Simulation summary

1. a-InGaZnO₄ (low density, 4.75 g/cc), Ga atom (neighbours O at 1.81, 1.81 and 1.85 Å; H at 1.65 Å; nearest metal In at 2.95 Å; 1.65 Å from the defect) at an O vacancy holding one H (charge -1; as H on metal; the missing O was bonded to 2 In and 1 Ga; nearest metals Ga at 1.9 Å, In at 2.0 Å, In at 3.1 Å, Zn at 3.1 Å and In at 3.8 Å): r2SCAN (remark: such values missed their lab check; a learned potential made the glass; it may ionize in a larger cell; metals trap two of the electrons, and in HSE06 such forms are almost never as stable as charge +1) quadrupole coupling C_Q of ⁷¹Ga 13.1 MHz, field-gradient asymmetry η 0.23